PBEsol run on ordered In0.8Al0.2Sb0.6P0.4 [No. 8] finished: lowest optical phonon at the zone centre (negative if imaginary) = 37.21 cm⁻¹
PBEsol run on Al2ZnSeTe3 [No. 1] finished: lowest optical phonon at the zone centre (negative if imaginary) = 62.13 cm⁻¹, mean electronic relative permittivity = 8.233, long-wavelength refractive index (mean over directions) = 2.869
HSE06 run on intermetallic KBaBi [No. 216] finished: computed smallest direct gap = 1.749 eV
HSE06 run on intermetallic SrAlSn3 [No. 107] (remark: doubtful: it includes the strain energy of another functional's geometry) finished: energy of formation = -0.2 eV/atom
PBEsol run on TiAg [P-3m1], 2 + 2 superlattice finished: density of states within about 0.4 eV of the Fermi level = 0.908 states/eV per atom, Drude plasma energy (mean over directions) = 2.990 eV, Drude plasma energy (in the basal plane) = 2.990 eV, Drude plasma energy (along c) = 2.990 eV, resistivity times mean free path, ρλ (mean over directions) = 15.47 10⁻¹⁶ Ω m², resistivity times mean free path, ρλ (in the basal plane) = 15.32 10⁻¹⁶ Ω m²
PBEsol run on Mn2As2O7 [No. 12] (remark: not the ground state) finished: net moment = 0.9 μB/atom
PBEsol run on chalcopyrite AlAgTe2, uniaxially strained by -1.6% along [110] finished: lowest optical phonon at the zone centre (negative if imaginary) = 31.45 cm⁻¹
PBEsol run on intermetallic NiPt5Fe2 [No. 139] finished: energy of formation = -0.2 eV/atom
r²SCAN run on sodium niobium oxide (NaNb3O8) [No. 15] finished: lowest optical phonon at the zone centre (negative if imaginary) = 72.53 cm⁻¹
HISS+SOC run on indium telluride (In2Te) [No. 166], at a pressure of 2 GPa finished: volume = 29 Å³/atom
PBEsol run on sodium thallium indium bromide (Na2TlInBr4) [No. 10], uniaxially strained by -3% along [100] finished: lowest optical phonon at the zone centre (negative if imaginary) = 24.87 cm⁻¹
r²SCAN run on magnesium tin chloride (MgSnCl6) [No. 148] finished: density = 3.102 g/cm³, mean distance to the nearest neighbour = 2.468 Å, lattice constant a = 6.229 Å, lattice constant c = 17.00 Å, mean distance from the Cl site to its 2 nearest neighbours = 2.493 Å
PET-OMat-S (machine-learned potential) run on ordered ZnGaSnSb2.5P0.5 [No. 5] finished: lowest optical phonon at the zone centre (negative if imaginary) = 39.02 cm⁻¹
BLYP run on antifluorite Mg2C, +3% biaxial (001) strain at constant perpendicular cell length (remark: doubtful) finished: static permittivity = 22
r²SCAN run on manganese tin sulfide (Mn2SnS4) [No. 65], [010], [100] shear strain component = +0.75% finished: net moment = 0.0 μB/atom
HSE06 run on lithium tin selenide (Li2Sn2Se3) [No. 12] finished: computed band gap = 0.7 eV
DD-r2SCANH run on ordered Mg0.5Zn0.5S0.5Se0.5 [No. 25], at a pressure of 1 GPa finished: computed band gap = 3.8 eV
PBEsol run on ordered Cs0.75Rb0.25O [No. 5] finished: longitudinal speed of sound in a polycrystal = 2.950 km/s, transverse speed of sound in a polycrystal = 1.358 km/s, elastic Debye temperature = 157.2 K
r²SCAN run on WMoRhAg [Pmmm] finished: energy of formation = 0.4 eV/atom
HSE06 run on HfWSi2C4 [P3m1] finished: volume = 12 Å³/atom
HSE06 run on strontium calcium oxide (SrCa5O6) [No. 12] finished: computed smallest direct gap = 5.481 eV
PBEsol run on intermetallic LaYPd2 [No. 123] finished: resistivity times mean free path, ρλ (mean over directions) = 9.277 10⁻¹⁶ Ω m², resistivity times mean free path, ρλ (in the basal plane) = 8.815 10⁻¹⁶ Ω m², resistivity times mean free path, ρλ (along c) = 10.36 10⁻¹⁶ Ω m², Poisson's ratio (Hill average) = 0.379, longitudinal speed of sound in a polycrystal = 3.770 km/s, transverse speed of sound in a polycrystal = 1.662 km/s
r2SCAN+D3(BJ)-ATM run on B7NAs6 [No. 146] finished: hole mass (harmonic mean over directions) = 0.342 m_e
r²SCAN run on ordered Ba2AgAs0.5P0.5 [No. 10] finished: volume = 39 Å³/atom